First-principles data

According to DFT-r2SCAN, the (001) surface of ZrCo2Si2 (I4/mmm) (remark: on the Zr side of (001), next to Zr) has a DFT-r2SCAN reaction barrier for H2 dissociation from the adsorbed molecular precursor of 0.25 eV, a TS energy for H2 bond scission calculated with the r2SCAN meta-GGA of -0.04 eV and a dissociative chemisorption energy of H2 with fragments on neighbouring sites at the r²SCAN level of -0.79 eV.